Simulation summary

ZrS (#129), biaxially strained by -0.8% in the (110) plane by rSCAN (remark: doubtful) → mean Fermi velocity ⟨v_F⟩ 4.923 10⁵ m/s
Al5Sb3As2 (#8), under biaxial strain of +2.25% in the (001) plane, other dimensions fixed by DFT-PBEsol → strain energy 11.17 meV/atom, average in-plane stress (σ_xx + σ_yy)/2 (tensile > 0) 2.864 GPa
ZrTi3Cu4 (#99) by WC → calculated band-gap energy 0.00 eV
PbSnSeTe (#160) by DFT-PBEsol → enthalpy of formation -0.40 eV/atom